scalar-relativistic MP2 predicts that an isolated neutral He–Ar atom pair (lowest electronic state found, classical scattering, repulsive part of the potential, vs. center-of-mass energy) (remark: the same calculation in r2SCAN missed its lab check on noble gases' repulsion below 80 eV) has a momentum-transfer cross section (at 100 eV) of 1.28 Å², a momentum-transfer cross section (at 300 eV) of 0.566 Å², a momentum-transfer cross section (at 1000 eV) of 0.191 Å² and a momentum-transfer cross section (at 3000 eV) of 0.0552 Å². scalar-relativistic r2SCAN gives an isolated neutral S–Kr atom pair (lowest electronic state found, classical scattering, repulsive part of the potential, vs. center-of-mass energy) (remark: not checked against measurements) a momentum-transfer cross section (at 100 eV) of 3.96 Å², a momentum-transfer cross section (at 300 eV) of 2.32 Å², a momentum-transfer cross section (at 1000 eV) of 1.11 Å² and a momentum-transfer cross section (at 3000 eV) of 0.524 Å². scalar-relativistic MP2 gives an isolated pair of neutral Ni and Ru atoms (lowest electronic state found, classical scattering by the repulsive part of the potential, by centre-of-mass energy) (remark: not checked against measurements; less sure, as one determinant describes the pair poorly; far from CCSD(T), as second order isn't enough) a momentum-transfer cross section (at 100 eV) of 3.72 Å², a momentum-transfer cross section (at 300 eV) of 2.42 Å², a momentum-transfer cross section (at 1000 eV) of 1.38 Å² and a momentum-transfer cross section (at 3000 eV) of 0.753 Å². scalar-relativistic r2SCAN predicts that an isolated neutral P–Nb atom pair (lowest electronic state found, classical scattering, repulsive part of the potential, vs. center-of-mass energy) (remark: not checked against measurements) has a momentum-transfer cross section (at 100 eV) of 3.84 Å², a momentum-transfer cross section (at 300 eV) of 2.32 Å², a momentum-transfer cross section (at 1000 eV) of 1.13 Å² and a momentum-transfer cross section (at 3000 eV) of 0.541 Å². scalar-relativistic CCSD(T) gives an isolated neutral C–Ru atom pair (lowest electronic state found, classical scattering, repulsive part of the potential, vs. center-of-mass energy) (remark: not checked against measurements) a momentum-transfer cross section (at 100 eV) of 2.30 Å², a momentum-transfer cross section (at 300 eV) of 1.43 Å², a momentum-transfer cross section (at 1000 eV) of 0.686 Å² and a momentum-transfer cross section (at 3000 eV) of 0.302 Å². scalar-relativistic CCSD(T) predicts that an isolated neutral Si–W atom pair (lowest electronic state found, classical scattering, repulsive part of the potential, vs. center-of-mass energy) (remark: not checked against measurements; a point of its curve is missing; less sure, as one determinant describes the pair poorly) has a momentum-transfer cross section (at 100 eV) of 3.94 Å² and a momentum-transfer cross section (at 300 eV) of 2.42 Å². scalar-relativistic r2SCAN predicts that an isolated neutral Sn–Ta atom pair (lowest electronic state found, classical scattering, repulsive part of the potential, vs. center-of-mass energy) (remark: not checked against measurements) has a momentum-transfer cross section (at 100 eV) of 5.53 Å², a momentum-transfer cross section (at 300 eV) of 3.57 Å², a momentum-transfer cross section (at 1000 eV) of 2.05 Å² and a momentum-transfer cross section (at 3000 eV) of 1.15 Å². scalar-relativistic r2SCAN predicts that an isolated pair of neutral Cu and Y atoms (lowest electronic state found, classical scattering by the repulsive part of the potential, by centre-of-mass energy) (remark: not checked against measurements) has a momentum-transfer cross section (at 100 eV) of 3.82 Å², a momentum-transfer cross section (at 300 eV) of 2.41 Å², a momentum-transfer cross section (at 1000 eV) of 1.37 Å² and a momentum-transfer cross section (at 3000 eV) of 0.726 Å². scalar-relativistic PBE0 gives an isolated neutral S–Ar atom pair (lowest electronic state found, classical scattering, repulsive part of the potential, vs. center-of-mass energy) (remark: not checked against measurements) a momentum-transfer cross section (at 100 eV) of 3.35 Å², a momentum-transfer cross section (at 300 eV) of 1.93 Å², a momentum-transfer cross section (at 1000 eV) of 0.827 Å² and a momentum-transfer cross section (at 3000 eV) of 0.355 Å². scalar-relativistic MP2 gives an isolated neutral Ni–Ga atom pair (lowest electronic state found, classical scattering, repulsive part of the potential, vs. center-of-mass energy) (remark: not checked against measurements; far from CCSD(T), as second order isn't enough) a momentum-transfer cross section (at 100 eV) of 3.53 Å² and a momentum-transfer cross section (at 300 eV) of 2.24 Å². scalar-relativistic CCSD(T) predicts that an isolated neutral P–Rh atom pair (lowest electronic state found, classical scattering, repulsive part of the potential, vs. center-of-mass energy) (remark: not checked against measurements) has a momentum-transfer cross section (at 100 eV) of 3.60 Å², a momentum-transfer cross section (at 300 eV) of 2.29 Å², a momentum-transfer cross section (at 1000 eV) of 1.18 Å² and a momentum-transfer cross section (at 3000 eV) of 0.568 Å². scalar-relativistic PBE0 gives an isolated pair of neutral Co and Cs atoms (lowest electronic state found, classical scattering by the repulsive part of the potential, by centre-of-mass energy) (remark: not checked against measurements) a momentum-transfer cross section (at 100 eV) of 4.24 Å², a momentum-transfer cross section (at 300 eV) of 2.74 Å², a momentum-transfer cross section (at 1000 eV) of 1.54 Å² and a momentum-transfer cross section (at 3000 eV) of 0.814 Å². scalar-relativistic ωB97M-V predicts that an isolated neutral Ge–Lu atom pair (lowest electronic state found, classical scattering, repulsive part of the potential, vs. center-of-mass energy) (remark: not checked against measurements) has a momentum-transfer cross section (at 100 eV) of 4.55 Å², a momentum-transfer cross section (at 300 eV) of 2.90 Å², a momentum-transfer cross section (at 1000 eV) of 1.64 Å² and a momentum-transfer cross section (at 3000 eV) of 0.922 Å². scalar-relativistic LDA gives an isolated neutral K–Cd atom pair (lowest electronic state found, classical scattering, repulsive part of the potential, vs. center-of-mass energy) (remark: not checked against measurements) a momentum-transfer cross section (at 100 eV) of 4.26 Å², a momentum-transfer cross section (at 300 eV) of 2.54 Å², a momentum-transfer cross section (at 1000 eV) of 1.36 Å² and a momentum-transfer cross section (at 3000 eV) of 0.673 Å². scalar-relativistic PBE0 predicts that an isolated neutral Rh–Te atom pair (lowest electronic state found, classical scattering, repulsive part of the potential, vs. center-of-mass energy) (remark: not checked against measurements) has a momentum-transfer cross section (at 100 eV) of 5.32 Å², a momentum-transfer cross section (at 300 eV) of 3.50 Å², a momentum-transfer cross section (at 1000 eV) of 1.96 Å² and a momentum-transfer cross section (at 3000 eV) of 1.07 Å². scalar-relativistic ωB97M-V predicts that an isolated neutral Cu–Xe atom pair (lowest electronic state found, classical scattering, repulsive part of the potential, vs. center-of-mass energy) (remark: not checked against measurements) has a momentum-transfer cross section (at 100 eV) of 4.43 Å², a momentum-transfer cross section (at 300 eV) of 2.84 Å², a momentum-transfer cross section (at 1000 eV) of 1.59 Å² and a momentum-transfer cross section (at 3000 eV) of 0.839 Å². scalar-relativistic ωB97M-V gives an isolated neutral Ne–Cl atom pair (lowest electronic state found, classical scattering, repulsive part of the potential, vs. center-of-mass energy) (remark: not checked against measurements) a momentum-transfer cross section (at 100 eV) of 2.31 Å², a momentum-transfer cross section (at 300 eV) of 1.31 Å², a momentum-transfer cross section (at 1000 eV) of 0.601 Å² and a momentum-transfer cross section (at 3000 eV) of 0.238 Å². scalar-relativistic r2SCAN predicts that an isolated neutral Co–Ge atom pair (lowest electronic state found, classical scattering, repulsive part of the potential, vs. center-of-mass energy) (remark: not checked against measurements) has a momentum-transfer cross section (at 100 eV) of 3.55 Å², a momentum-transfer cross section (at 300 eV) of 2.25 Å², a momentum-transfer cross section (at 1000 eV) of 1.19 Å² and a momentum-transfer cross section (at 3000 eV) of 0.604 Å². scalar-relativistic LDA predicts that an isolated neutral O–Sr atom pair (lowest electronic state found, classical scattering, repulsive part of the potential, vs. center-of-mass energy) (remark: not checked against measurements) has a momentum-transfer cross section (at 100 eV) of 2.58 Å², a momentum-transfer cross section (at 300 eV) of 1.59 Å², a momentum-transfer cross section (at 1000 eV) of 0.766 Å² and a momentum-transfer cross section (at 3000 eV) of 0.340 Å². scalar-relativistic r2SCAN gives an isolated neutral Cl–Y atom pair (lowest electronic state found, classical scattering, repulsive part of the potential, vs. center-of-mass energy) (remark: not checked against measurements) a momentum-transfer cross section (at 100 eV) of 4.16 Å², a momentum-transfer cross section (at 300 eV) of 2.46 Å², a momentum-transfer cross section (at 1000 eV) of 1.18 Å² and a momentum-transfer cross section (at 3000 eV) of 0.568 Å². scalar-relativistic MP2 predicts that an isolated neutral Ti–W atom pair (lowest electronic state found, classical scattering, repulsive part of the potential, vs. center-of-mass energy) (remark: not checked against measurements; less sure, as one determinant describes the pair poorly; far from CCSD(T), as second order isn't enough) has a momentum-transfer cross section (at 100 eV) of 3.83 Å², a momentum-transfer cross section (at 300 eV) of 2.55 Å², a momentum-transfer cross section (at 1000 eV) of 1.48 Å² and a momentum-transfer cross section (at 3000 eV) of 0.794 Å². scalar-relativistic Hartree-Fock gives an isolated pair of neutral Cl and Cd atoms (lowest electronic state found, classical scattering by the repulsive part of the potential, by centre-of-mass energy) (remark: not checked against measurements; the basis may hold a barely bound electron too tightly) a momentum-transfer cross section (at 3000 eV) of 0.638 Å². scalar-relativistic ωB97M-V predicts that an isolated pair of neutral Si and Hf atoms (lowest electronic state found, classical scattering by the repulsive part of the potential, by centre-of-mass energy) (remark: not checked against measurements) has a momentum-transfer cross section (at 100 eV) of 3.94 Å², a momentum-transfer cross section (at 300 eV) of 2.40 Å², a momentum-transfer cross section (at 1000 eV) of 1.23 Å² and a momentum-transfer cross section (at 3000 eV) of 0.625 Å². scalar-relativistic r2SCAN predicts that an isolated neutral Br–La atom pair (lowest electronic state found, classical scattering, repulsive part of the potential, vs. center-of-mass energy) (remark: not checked against measurements) has a momentum-transfer cross section (at 100 eV) of 5.56 Å², a momentum-transfer cross section (at 300 eV) of 3.40 Å², a momentum-transfer cross section (at 1000 eV) of 1.82 Å² and a momentum-transfer cross section (at 3000 eV) of 0.962 Å².